DFT results

## Nb at the Σ7 (0001) twist grain boundary in hcp Ru, one solute atom per 1.33 nm²
GGA-PBEsol results
remark: only its sign in r2SCAN was checked against measurements
change in ideal work of separation per segregant atom, Rice-Wang thermodynamic model, segregant at its most favourable site on either fracture surface (negative if embrittling): -0.21 eV